Simulation summary

compound, space group, case, functional, remark, result
wurtzite GaN, P63mc, "P on N's site next to interstitial Ga, charge +3, Cs symmetry, local vibrational mode: the 3rd highest of 3, in a phonon gap", r2SCAN, "its lab check passed, but had no case like this", harmonic vibrational wavenumber 414 1/cm
α-AlF3(01-12) (CN = 5 site), -, "ligand transfer F* + AlCl(CH3)2 → Cl* + AlF(CH3)2, which hands Cl to a top Al atom (originally bonded to 5 F), in-plane supercell area: 1.92 nm2", RPBE//r2SCAN+rVV10, not checked against measurements, "pre-reaction adsorption energy, negative for a bound state -1.03 eV"
clean monoclinic ZrO2(-111) surface, -, "F atom (bonded to Si, and to Zr of the surface; F-Si 1.67 Å, F-surface Zr 2.35 Å) of intact adsorbed SiF4, surface coverage 0.75 nm⁻²", PBEsol ΔSCF on r2SCAN+rVV10 geometries, "its lab check passed, but had no case like this; at best metastable, as a reacted form is lower", "F 1s binding energy (referenced to the vacuum level of the adsorbate-free surface, calibrated to one measured line) 691.73 eV"
RhAl, Pm-3m, "S migration by the interstitial mechanism, at the highest saddle for diffusion in three dimensions, S next to 4 Al and 2 Rh", r2SCAN, -, minimum S-Al distance 2.07 angstrom; minimum S-Rh distance 2.12 angstrom; distance from S to the nearest ideal Al lattice site 1.55 angstrom; jump length of S 1.41 angstrom
"a-Si:H (10% H, H12Si108 cell)", -, "reaction Si-H + NH3 → Si-NH2 + H2 of one molecule with one Si-H bond, at one representative 1.5 Å bond, attacked Si with bond lengths Si–H 1.50 Å and Si–Si 2.30, 2.32 and 2.32 Å, leaving H bonded to 1 Si", transition-state theory on r2SCAN+rVV10, "not checked against measurements; a learned potential made the glass; other bonds change too; may be several orders of magnitude too high; the highest of 2 saddles; includes the molecule's move from another atom, where it may react more easily; no tunnelling or back reaction", log10 of the rate constant in s⁻¹ from the pre-reaction complex at 25 °C -11.7
Al(CH3CH(CH3)O)(CH3)F(g) + HF(g) → Al(CH3CH(CH3)O)F2(g) + CH4(g), -, -, transition-state theory with Eckart tunneling on PBE0-D3(BJ)//ωB97X-D3(BJ), "the same calculation in ωB97M-V missed its lab check on rates; overstated, as the saddle lies below the reactants", base-10 logarithm of the limiting high-pressure rate constant k∞ in cm³ molecule⁻¹ s⁻¹ at 100 °C -10.7; base-10 logarithm of the limiting high-pressure rate constant k∞ in cm³ molecule⁻¹ s⁻¹ at 200 °C -11.2; base-10 logarithm of the limiting high-pressure rate constant k∞ in cm³ molecule⁻¹ s⁻¹ at 300 °C -11.5; base-10 logarithm of the limiting high-pressure rate constant k∞ in cm³ molecule⁻¹ s⁻¹ at 400 °C -11.7
Ta, Im-3m, "randomly placed I atoms on Ta sites, 3.0 per 100 lattice sites, atoms at rest, averaged over directions", LDA + Kubo-Greenwood on PBEsol geometries, -, residual (zero-temperature) resistivity 20.8 μΩ-cm; concentration-normalised residual resistivity of the defects 6.9 μΩ cm per % of sites
Zr2Al2O7 (amorphous), -, "one triplet O2 molecule, energetically preferred site in one glass model, centered 2.23 Å from the nearest atom of the unperturbed network, closest approach O–O at 2.29 Å", rev-vdW-DF2 on r2SCAN+rVV10 geometries, not checked against measurements; a learned potential made the glass; bonds of the glass change; the search can miss sites where the gas takes an electron or reacts, "solution energy E_sol (gas-phase reference, negative = bound) 0.80 eV"